Simulation summary

rev-vdW-DF2 gives an adlayer of atomic O on Sc/Si-terminated ScSi(010) (axes c < a < b) (1.16 nm² cell) (remark: lies above a mixture of thinner and denser layers in rev-vdW-DF2; the program warned about an electronic state) a surface work function at 5.2 adsorbates/nm² of 3.89 eV, a Bader net charge per adsorbed species (mean) at 5.2/nm² of -1.41 e, a surface work function at 6.9 adsorbates/nm² of 3.89 eV and a Bader net charge per adsorbed species (mean) at 6.9/nm² of -1.44 e. ωB97M-V//r2SCAN+rVV10 gives the reaction HfCl4 → HfCl3* + Cl* on Al2O3 (amorphous, bare surface) (lateral cell area: 1.11 nm²) (remark: r2SCAN+rVV10 missed its lab check on barriers; one patch of a glass that a learned potential made) a barrier height measured from the adsorbed state of 0.44 eV and an energy of the transition state with respect to the separated reactants of -2.70 eV. r2SCAN+rVV10 predicts that Ca and Ge co-doped wurtzite GaN (8.33% and 8.33% of cation sites, respectively) (fully relaxed, single Ga40Ca4Ge4N48 SQS) (remark: not checked against measurements) has a √(C_33^D/ρ) of 7.71 km/s. B2GP-PLYP-D3(BJ)//ωB97X-D3(BJ) gives SiClBr2⁺ formation from gas-phase SiHClBr2 (e⁻ + SiHClBr2 → SiClBr2⁺ + H + 2e⁻) (remark: not checked against measurements) a thermochemical onset at 0 K of 11.33 eV. ωB97M-V//r2SCAN+rVV10 gives the etch reaction MnCl2(s) + 2 Hhfac(g) → Mn(hfac)2(g) + 2 HCl(g) of solid MnCl2 (R-3m) (remark: only r2SCAN+rVV10 has a lab check's verdict) an overall reaction energy, normalized per atom removed of 1.92 eV. transition-state theory with Eckart tunneling on CCSD(T)//ωB97X-D3(BJ) gives the gas-phase conversion of Ga(CH3)3 to Ga(CH3)2Cl via protonolysis by HCl with release of CH4 (remark: the same calculation in ωB97M-V missed its lab check on rates; its basis overbinds saddles with such heavy atoms, so the barrier is probably too low) a log10 of the bimolecular rate constant in cm³/(molecule·s) at 100 °C (high-pressure limit) of -16.3, a log10 of the bimolecular rate constant in cm³/(molecule·s) at 200 °C (high-pressure limit) of -15.6, a log10 of the bimolecular rate constant in cm³/(molecule·s) at 300 °C (high-pressure limit) of -15.0 and a log10 of the bimolecular rate constant in cm³/(molecule·s) at 400 °C (high-pressure limit) of -14.7. r2SCAN predicts that Ag at the Σ13 symmetric tilt grain boundary of fcc Cu with boundary plane (510) and tilt axis [001] (Cu-site substitution at the site of greatest compression, GB area per solute 0.98 nm²) (remark: this method missed its lab check) has a segregation energy ΔE_seg from a bulk Cu substitutional site (negative if bound) of 0.43 eV. r2SCAN predicts that a Ga atom (bonded to 4 O; to 5 O without the defect; 1.84 Å from the defect) at an O vacancy (charge +2; the missing O was bonded to 1 Ga and 2 Zn; nearest metals Ga at 1.8 Å, Zn at 2.6 Å, Zn at 3.0 Å, Zn at 3.3 Å and Zn at 3.5 Å) in In-Ga-Zn oxide (amorphous, 1:3:6 metal atomic ratio) (remark: not checked against measurements; a learned potential made the glass; includes a lasting rearrangement of the glass; without the cell's charged background, about 0.2 eV higher per unit of positive charge; with the core hole its sign may differ) has a ΔE_B(Ga 1s, initial state) with respect to the pristine-film Ga average of 0.53 eV and a defect-induced initial-state shift in the Ga 1s binding energy of the same atom of 0.57 eV.